First-principles data

DFT (r2SCAN) run on Ni₈Si (space group I4/mmm) finished: bandwidth of hyperbolic dispersion = 0.00 eV
DFT (r2SCAN) run on ScRu₃Al₂ (space group Cmmm) finished: bandwidth of hyperbolic dispersion = 0.00 eV
DFT (r2SCAN) run on Zr₂PdSb₃ (space group P4̄m2) finished: bandwidth of hyperbolic dispersion = 0.10 eV
DFT (r2SCAN) run on Th₂Hg (space group I4/mcm) finished: bandwidth of hyperbolic dispersion = 0.00 eV